We ran rev-vdW-DF2 on tetragonal Fe2PCl [P4mm] (uniaxially strained by +1% along [110]) and found that its density of states within about 0.2 eV of the Fermi level is 0.694 states/eV per atom, its mean Fermi velocity is 2.282 10⁵ m/s, its spin polarisation near the Fermi level is -24.06 %, its largest spin moment on one atom is 2.084 μB, its energy relative to the unstrained cell is 0.788 meV/atom and its uniaxial stress, positive in tension is 1.591 GPa.